{"compound": "ZrNi4Al2", "space_group": "P21/m", "method": "r²SCAN", "atomic volume [Å³/atom]": 13.1}
{"compound": "triclinic CaFe2(SeO3)4", "space_group": "P1", "method": "r²SCAN+U", "number of electrons in occupied 3d states per Fe atom": 5.6, "DOS-weighted average of E − E_VBM over occupied Fe 3d states [eV]": -5.94, "number of electrons in occupied 4p states per Se atom": 2.1, "DOS-weighted average of E − E_VBM over occupied Se 4p states [eV]": -4.99, "number of electrons in occupied 2p states per O atom": 5.0, "DOS-weighted average of E − E_VBM over occupied O 2p states [eV]": -2.96}